Q: What does PET-OMat-S (machine-learned potential) give for TaTi₃Mo₅ [Cm, No. 8]?
A: The E_f is -0.10 eV atom⁻¹.

Q: What does rMS-RPBEl give for TiSb₂P₂ [Amm2, No. 38]?
A: The E_f is -0.17 eV atom⁻¹.

Task: estimate the r2SCAN result for Ti₂PtSe₆ [P3̄1m, No. 162] (remark: doubtful: it includes the strain energy of another functional's geometry).
Answer: E_f -0.96 eV atom⁻¹

Task: estimate the r²SCAN+SOC result for CsRbTlBi [Imm2, No. 44] (remark: doubtful: it includes the strain energy of another functional's geometry).
Answer: E_f -0.44 eV atom⁻¹

Task: estimate the PBEsol result for Ca2SiTe4 [Cmmm].
Answer: E_f -0.78 eV atom⁻¹

Q: What does HSE06 give for PbZn2CdSSe3 [Pmm2]?
A: The E_f is -0.65 eV atom⁻¹.

Task: estimate the mBEEF result for Ba₂AuP [R3̄m, No. 166] (remark: doubtful: it includes the strain energy of another functional's geometry).
Answer: E_f -1.10 eV atom⁻¹

Q: What does HSE06 give for Sc₃Pd₂Al₂Ga₂ [Pm, No. 6]?
A: The E_f is -0.91 eV atom⁻¹.

Task: estimate the r2SCAN result for PdAu2Zn6 [C2/m].
Answer: E_f -0.27 eV atom⁻¹

Q: What does PBEsol give for KCaSbI6 [P312]?
A: The E_f is -1.21 eV atom⁻¹.

Task: estimate the PBEsol result for CaIr₂RhAl₄ [R3̄m, No. 166].
Answer: E_f -0.78 eV atom⁻¹

Task: estimate the optB88-vdW result for Ni2CuAl4 [R-3m] (remark: doubtful: it includes the strain energy of another functional's geometry).
Answer: E_f -0.45 eV atom⁻¹

Q: What does MS-B86bl give for Sc₄Pd₂Al [R3̄m, No. 166]?
A: The E_f is -0.61 eV atom⁻¹.

Task: estimate the BEEF-vdW result for Y₈C₃N [R3̄m, No. 166] (remark: doubtful: it includes the strain energy of another functional's geometry).
Answer: E_f -0.54 eV atom⁻¹

Task: estimate the PET-OMAD-S (machine-learned potential) result for Rh3GeBi2 [Cmc21].
Answer: E_f -0.32 eV atom⁻¹

Task: estimate the LDA result for InCu₃O₂ [Ibam, No. 72] (remark: doubtful: it includes the strain energy of another functional's geometry).
Answer: E_f -0.48 eV atom⁻¹

Task: estimate the r2SCAN result for YTaN₂ [R3̄m, No. 166].
Answer: E_f -1.56 eV atom⁻¹

Q: What does PBEsol give for KCuH₂ [C2/m, No. 12]?
A: The E_f is -0.17 eV atom⁻¹.

Q: What does HSE06 give for Fe₇Ga₃ [C2/m, No. 12] (remark: doubtful: it includes the strain energy of another functional's geometry)?
A: The E_f is -0.10 eV atom⁻¹.

Q: What does MACE-MPA-0 (machine-learned potential) give for BaAgZn2 [R-3m]?
A: The E_f is -0.21 eV atom⁻¹.

Q: What does LDA give for K2MgCoH6 [P-3m1] (remark: doubtful: it includes the strain energy of another functional's geometry)?
A: The E_f is -0.37 eV atom⁻¹.

Q: What does r²SCAN-L give for Pt₇Ag₄ [C2/m, No. 12] (remark: doubtful: it includes the strain energy of another functional's geometry)?
A: The E_f is -0.03 eV atom⁻¹.

Q: What does PBEsol give for LaY₃Ag₂ [P4/mmm, No. 123]?
A: The E_f is -0.22 eV atom⁻¹.

Task: estimate the rSCAN result for Ac4Cd4AsP3O4 [I4mm] (remark: doubtful: it includes the strain energy of another functional's geometry).
Answer: E_f -2.01 eV atom⁻¹